Simulation summary

2H-SSeW / GFN1-xTB (tight binding) / electron effective mass: 0.63 m_0
SrFCl in F-43m / HSE06 / calculated minimum direct band gap: 7.986 eV
orthorhombic BaGe2Si2Zr in #44 / PBE (remark: doubtful) / N(E) within ~0.2 eV of EF: 0.241 states/eV per atom
tetragonal Ag7As4Mn in #111, at 1 gigapascals / PBE / mean atomic volume: 20.7 Å^3/atom
rhombohedral CoRh in #166 / PBE (remark: doubtful: it includes the strain energy of another functional's geometry) / formation energy: 0.09 eV/atom
Al2O4Zn spinel / PBEsol / calculated energy band gap: 3.86 eV
cubic spinel CdIn2O4, ε_biax = +1.6% in the (001) plane / AM05 / calculated minimum direct band gap: 0.866 eV
CdZn3SSe3 in R3m, -2% uniaxial strain along [1-100] / Stillinger-Weber (force field) / strain energy per atom: 2.893 meV/atom / uniaxial stress (+ tensile, − compressive): -2.020 GPa
rhombohedral Li2Rh4ScTa in #166 / MS2 (remark: doubtful: it includes the strain energy of another functional's geometry) / formation energy: -0.52 eV/atom
rhombohedral AsF6Li in #148, uniaxially strained by -3% along [11-20] / PBEsol / strain energy per atom: 1.232 meV/atom / uniaxial stress (+ tensile, − compressive): -0.933 GPa
InGa5Al2P8 in Cm / PBEsol / ρ: 3.819 g/cm3 / mean NN distance: 2.366 Å / cell parameter a: 26.45 Å / b: 3.876 Å / c-axis length: 6.711 Å / angle between the a and c axes of the conventional cell: 104.7 deg
orthorhombic GeSi5 in #51, uniaxially strained by -0.8% along [010] / PBEsol / mean atomic volume: 20.5 Å^3/atom